First-principles data

Calculations on the (010) MgAg7Zn4 surface (space group Cmmm) with r2SCAN meta-GGA yield a surface energy of 0.97 J/m².
Calculations on the (331) Nb4Ni2C surface (space group Fd-3m) (no spin) with r2SCAN meta-GGA yield a surface energy of 2.91 J/m².
With r2SCAN meta-GGA, we obtain for the (10-14) surface of BaCu4P2 (space group R-3m) a surface energy of 0.77 J/m².
With r2SCAN meta-GGA, we obtain for the (001) SmMnSi surface (space group P4/nmm) a surface energy of 0.92 J/m².
With r2SCAN meta-GGA, we obtain for the (112) Cu2CdSnTe4 surface (space group I-4) a surface energy of 0.36 J/m².
With r2SCAN meta-GGA, we obtain for the (010) surface of Mg40Zn7GeN32 (space group Imm2) a surface energy of 0.93 J/m².
With r2SCAN meta-GGA, we obtain for the (100) InGa2AlO6 surface (space group C2/c) a surface energy of 1.24 J/m².
With vdW-DF3-opt2, we obtain for the (01-11) surface of hexagonal Sb2Te (space group P-3m1) a surface energy of 0.48 J/m².
Calculations on the (101) HoNi5Zn7 surface (space group Imm2) (no spin) with r2SCAN meta-GGA yield a surface energy of 1.57 J/m².
Calculations on the (101) CaSmAlO4 surface (space group I4mm) with r2SCAN meta-GGA yield a surface energy of 1.58 J/m².
With r2SCAN meta-GGA, we obtain for the (100) TlAg16Ga7B8Se32 surface (space group I-4) a surface energy of 0.92 J/m².
Calculations on the (411) Sr3Pd4Sb4 surface (space group Immm) with r2SCAN meta-GGA yield a surface energy of 0.66 J/m².
Calculations on the (3-2-12) surface of CsUF6 (cesium hexafluorouranate(V)) (space group R-3) with r2SCAN+rVV10 yield a surface energy of 0.25 J/m².
Calculations on the (100) ScCo3C surface (space group Pm-3m) with r2SCAN meta-GGA yield a surface energy of 2.23 J/m².
With r2SCAN+rVV10, we obtain for the (100) orthorhombic perovskite yttrium cobaltite surface (no spin) a surface energy of 2.05 J/m².
Calculations on the (010) Cu2CdSiTeSe3 surface (space group Cm) with r2SCAN+rVV10 yield a surface energy of 0.64 J/m².
Calculations on the (21-31) Y4Ti3GeO14 surface (space group R-3m) with r2SCAN meta-GGA (remark: may be polar) yield a surface energy of 1.34 J/m².
With r2SCAN+U, we obtain for the (001) MnSnF4 surface (space group P-1) a surface energy of 0.17 J/m².
With r2SCAN meta-GGA, we obtain for the (110) surface of Ti3P-type Nb3Si (space group P42/n) a surface energy of 2.19 J/m².
With r2SCAN meta-GGA, we obtain for the (110) Na2CuP surface (space group Cmcm) a surface energy of 0.53 J/m².
With r2SCAN meta-GGA, we obtain for the (01-12) surface of Ti3C2 (space group P-3m1) a surface energy of 1.98 J/m².
With r2SCAN+rVV10, we obtain for the (311) full-Heusler Ni2NbGa surface (no spin) a surface energy of 2.53 J/m².
With r2SCAN meta-GGA, we obtain for the (102) Al4C2SeS surface (space group I-4) a surface energy of 1.55 J/m².
With r2SCAN meta-GGA, we obtain for the (211) ZrPd3 surface (space group Pm-3m) a surface energy of 1.92 J/m².
Calculations on the (01-14) Mn6Co5Ga surface (space group P3m1) with r2SCAN meta-GGA yield a surface energy of 2.20 J/m².
With r2SCAN meta-GGA, we obtain for the (010) TlSc4Se3 surface (space group Cmmm) a surface energy of 0.56 J/m².
With r2SCAN+rVV10, we obtain for the (110) Nd3Au3Bi4 surface (space group I-43d) (another cut) (remark: may be polar) a surface energy of 1.09 J/m².
With r2SCAN+rVV10, we obtain for the (10-12) ZrBe2 surface (space group P6/mmm) a surface energy of 2.44 J/m².
With r2SCAN meta-GGA, we obtain for the (11-20) YPd2Al3 surface (space group P6/mmm) a surface energy of 1.58 J/m².
With r2SCAN meta-GGA, we obtain for the (20-1) surface of LuAM (LuAM) a surface energy of 1.39 J/m².
With r2SCAN+rVV10, we obtain for the (21-34) NaInSe2 surface (space group R-3m) a surface energy of 0.51 J/m².
With RPBE, we obtain for the (001) BaRu4Sn6 surface (space group I-42m) a surface energy of 0.92 J/m².